Simulation summary

crystal  symmetry  system  method  remark  result
Ru  P63/mmc  Ti-C pair (Ti on Ru's site and interstitial C), 96-site supercell  r2SCAN  not checked against measurements; only an order of magnitude, with no vibrational entropy  equilibrium log₁₀[c_pair/(c1 c2)] in dilute solution at 100 °C (c1 and c2 for unpaired atoms, all concentrations per host atom) 7.5; equilibrium log₁₀[c_pair/(c1 c2)] in dilute solution at 400 °C (c1 and c2 for unpaired atoms, all concentrations per host atom) 4.5
atomic O(ads) layer on ZrSi2(021) (Si-term., c < a < b)  -  0.92 nm² of surface per periodic cell  r2SCAN+rVV10//rev-vdW-DF2  not checked against measurements  mean formation energy per adsorbate at 1.1 per nm², against O2(g) -3.96 eV; mean formation energy per adsorbate at 4.4 per nm², against O2(g) -3.85 eV
the gas-phase dissociation Ni(NH2) → Ni + NH2  -  -  CCSD(T)//ωB97X-D3(BJ)  not checked against measurements; spin-contaminated  dissociation energy at 0 K 2.88 eV
bare TiN(100)  -  reaction WF6 → WF6* (between the inhibitors) at a full inhibitor layer of acetylacetone (enol) (bound by Hacac → C5H7O2* + ½ H2; 3.4 per nm²), less one molecule per cell,, 1.78 nm² cell, gas at 10 Pa  transition-state theory on rev-vdW-DF2//r2SCAN+rVV10  not checked against measurements; from a constrained structure, not a true saddle; its electronic state is in doubt; the adsorbed precursor is ionized, so this holds only at about one per cell; the product can fall back, so it assumes a further step that takes 1 s; the top may be a constrained point on the way into the layer; with estimated vibrations  common logarithm of the net per-site reaction rate in s⁻¹ at 250 °C, competition from other reactions ignored 2.6; common logarithm of the net per-site reaction rate in s⁻¹ at 400 °C, competition from other reactions ignored -0.9; common logarithm of the net per-site reaction rate in s⁻¹ at 550 °C, competition from other reactions ignored -3.0